Simulation summary

| Crystal | Case | Functional | Remark | Result |
|---|---|---|---|---|
| one aluminum atom incorporated on the silicon sublattice of NiSi at 3.3 Å below the Ni/Si-terminated (010) face | b < a < c setting | BEEF-vdW on rescaled rev-vdW-DF2 geometries | the same calculation in rev-vdW-DF2 missed its lab check on pure metals; run without spin, though it may be magnetic | substitutional formation energy E_form (Al supplied by solid aluminum, Si removed to solid silicon) -0.13 eV; solute segregation energy (zero at the corresponding site 5.0 Å deep, negative where this site is more stable) -0.07 eV |
| single Sb-for-Ir substitution in the uppermost atomic plane of Ir(100) | - | BEEF-vdW on rescaled rev-vdW-DF2 geometries | the same calculation in rev-vdW-DF2 missed its lab check on pure metals; the real surface reconstructs, unlike this one | substitution energy E_sub with SbH3 gas minus 3/2 H2 as the Sb reservoir and solid Ir as the Ir reservoir -2.93 eV; solute segregation energy (zero at the corresponding site 3.8 Å deep, negative where this site is more stable) -2.74 eV |
| Ge substituting for Ta in amorphous Ta4N5 | averaged over sites | PBEsol on r2SCAN geometries | not checked against measurements; a learned potential made the glass | E_sub (vs. bulk Ge and bulk Ta) 2.73 eV |
| one Mo atom filling a single Al vacancy in the top atomic layer of the Al-terminated (110) facet of Al3Ti | - | RPBE on rescaled rev-vdW-DF2 geometries | the same calculation in rev-vdW-DF2 missed its lab check on pure metals | substitutional formation energy E_form (Mo supplied by solid molybdenum, Al removed to solid aluminum) 1.80 eV; solute segregation energy (zero at the corresponding site 5.4 Å deep, negative where this site is more stable) 0.60 eV |
| single P-for-Co substitution 3.8 Å under the terminating Si plane of CoSi2(111) | - | r2SCAN+rVV10 on rescaled rev-vdW-DF2 geometries | the same calculation in rev-vdW-DF2 missed its lab check on pure metals; the thin clean slab is slightly more stable with its upper planes slid | substitutional formation energy E_f (μ_P from gaseous PH3 minus 3/2 H2, μ_Co from ferromagnetic solid Co) 1.20 eV |
| single Ru-for-Ni substitution 3.8 Å under the terminating Si plane of NiSi2(111) | - | rev-vdW-DF2 | this method missed its lab check on pure metals | energy to replace one nickel atom with ruthenium, using solid ruthenium and ferromagnetic solid nickel as reservoirs -0.26 eV |
| Br substituting for one Pd atom at a depth of 4.5 Å in Pd(111) | - | r2SCAN+rVV10 on rescaled rev-vdW-DF2 geometries | the same calculation in rev-vdW-DF2 missed its lab check on pure metals | Br-for-Pd substitutional energy with μ(Br) = E(HBr, gas) − ½E(H2, gas) and μ(Pd) = E(solid Pd) per atom 1.60 eV |
| Ta_Al defect 4.4 Å beneath the Al/Ir-terminated (110) surface of IrAl | - | RPBE on rescaled rev-vdW-DF2 geometries | the same calculation in rev-vdW-DF2 missed its lab check on pure metals | substitutional formation energy E_form (Ta supplied by solid tantalum, Al removed to solid aluminum) 1.23 eV |
| P-doped stepped Mo(321) (one dopant atom on the Mo site 0.7 Å below the surface) | - | rev-vdW-DF2 | this method missed its lab check on pure metals | substitution energy E_sub with PH3 gas minus 3/2 H2 as the P reservoir and solid Mo as the Mo reservoir -1.96 eV; solute segregation energy (zero at the corresponding site 4.0 Å deep, negative where this site is more stable) -1.79 eV |
| Ru on Ta's site in amorphous Ru37Ta37N26 | mean over sites | DFT (r2SCAN) | not checked against measurements; a learned potential made the glass; only 2 sites gave a value | E_sub (vs. bulk Ru and bulk Ta) 2.33 eV |
| S in place of one Rh atom 4.3 Å below the Rh(111) surface | - | RPBE on rescaled rev-vdW-DF2 geometries | the same calculation in rev-vdW-DF2 missed its lab check on pure metals | E_sub (S from H2S(g) − H2(g), Rh to Rh(s)) 1.54 eV |
| single N-for-Zr substitution 4.6 Å under the terminating Si plane of ZrSi2(021) | axes c < a < b, N relaxes off the site | RPBE on rescaled rev-vdW-DF2 geometries | the same calculation in rev-vdW-DF2 missed its lab check on pure metals | substitution energy E_sub with NH3 gas minus 3/2 H2 as the N reservoir and solid Zr as the Zr reservoir 4.77 eV |
| Sb in place of one Ru atom 2.3 Å below the stepped Ru(10-15) surface | - | RPBE on rescaled rev-vdW-DF2 geometries | the same calculation in rev-vdW-DF2 missed its lab check on pure metals | substitution energy E_sub with SbH3 gas minus 3/2 H2 as the Sb reservoir and solid Ru as the Ru reservoir -0.32 eV; solute segregation energy (zero at the corresponding site 3.9 Å deep, negative where this site is more stable) -0.16 eV |
| Si in place of one Ti atom 0.6 Å below the Si/Ti-terminated C54-TiSi2(131) surface | a < b < c setting | rev-vdW-DF2 | this method missed its lab check on pure metals; metastable, as a structure with a displaced host atom lies lower | substitutional formation energy E_form (Si supplied by solid silicon, Ti removed to solid titanium) 2.67 eV; solute segregation energy (zero at the corresponding site 4.6 Å deep, negative where this site is more stable) -1.14 eV |
| W in place of one Ti atom 0.2 Å below the Si/Ti-terminated Ti5Si3(0001) surface | - | rev-vdW-DF2 | this method missed its lab check on pure metals | substitutional formation energy E_form (W supplied by solid tungsten, Ti removed to solid titanium) 0.99 eV; solute segregation energy (zero at the corresponding site 5.1 Å deep, negative where this site is more stable) -0.04 eV |
| one Pd atom filling a single Mo vacancy 5.0 Å beneath the Si-terminated (112) facet of tetragonal-phase MoSi2 | - | RPBE on rescaled rev-vdW-DF2 geometries | the same calculation in rev-vdW-DF2 missed its lab check on pure metals | substitutional formation energy E_form (Pd supplied by solid palladium, Mo removed to solid molybdenum) 1.69 eV |